Simulation summary

YPt5Al2 (space group I4/mmm) by DFT-r2SCAN → phonon energy below which half of the resistivity at 77 K lies 11 meV
HoAu₃Al₇ (space group R3̄c) by DFT-r2SCAN → phonon energy below which half of the resistivity at 77 K lies 11 meV
La₂NiSb₄ (space group P4̄m2) by DFT-r2SCAN → phonon energy below which half of the resistivity at 77 K lies 11 meV
Ti₅Si₃C (space group P6₃/mcm) by DFT-r2SCAN → phonon energy below which half of the resistivity at 77 K lies 12 meV
Hf₅Ge₃ (space group P6₃/mcm) by DFT-r2SCAN → phonon energy below which half of the resistivity at 77 K lies 12 meV
Cu₂As (space group P4/nmm) by DFT-r2SCAN → phonon energy below which half of the resistivity at 77 K lies 11 meV
Pt₂Sn₃ (space group P6₃/mmc) by DFT-r2SCAN → phonon energy below which half of the resistivity at 77 K lies 7.9 meV
D03 Ta3W (space group Fm-3m) by DFT-r2SCAN → phonon energy below which half of the resistivity at 77 K lies 15 meV
γ-Nb4N3 (space group I4/mmm) by DFT-r2SCAN → phonon energy below which half of the resistivity at 77 K lies 16 meV
SrLaAgSi₃ (space group Fmmm) by DFT-r2SCAN → phonon energy below which half of the resistivity at 77 K lies 14 meV
Ca₂Rh₅B₄ (space group Fmmm) by DFT-r2SCAN → phonon energy below which half of the resistivity at 77 K lies 16 meV
L12 ScPt₃ (space group Pm3̄m) by DFT-r2SCAN → phonon energy below which half of the resistivity at 77 K lies 13 meV
ordered ScSe₀.₂S₀.₈ (space group R3̄m) by DFT-r2SCAN → phonon energy below which half of the resistivity at 77 K lies 14 meV
Zr₂GaC (space group R3̄m) by DFT-r2SCAN → phonon energy below which half of the resistivity at 77 K lies 8.7 meV
Nb₂AlC MAX phase (space group P6₃/mmc) by DFT-r2SCAN → phonon energy below which half of the resistivity at 77 K lies 21 meV
La₂Pd₂Ag (space group P4/mbm) by DFT-r2SCAN → phonon energy below which half of the resistivity at 77 K lies 7.6 meV
BaCu₂Ga (space group R3̄m) by DFT-r2SCAN → phonon energy below which half of the resistivity at 77 K lies 7.5 meV
Sc4Ir7Si6 (space group Im-3m) by PBEsol+SOC → phonon energy below which half of the resistivity at 77 K lies 16 meV
HfZrC2 (space group R-3m) by DFT-r2SCAN → phonon energy below which half of the resistivity at 77 K lies 18 meV
LuAgSn (space group P6̄2m) by DFT-r2SCAN → phonon energy below which half of the resistivity at 77 K lies 9.0 meV
ScRh2Al (space group Fm-3m) by DFT-r2SCAN → phonon energy below which half of the resistivity at 77 K lies 18 meV
LaGe5 (space group Immm) by DFT-r2SCAN → phonon energy below which half of the resistivity at 77 K lies 8.3 meV
YPd₂Si (space group Pnma) by DFT-r2SCAN → phonon energy below which half of the resistivity at 77 K lies 11 meV
HfB12 (space group Fm-3m) by DFT-r2SCAN → phonon energy below which half of the resistivity at 77 K lies 5.8 meV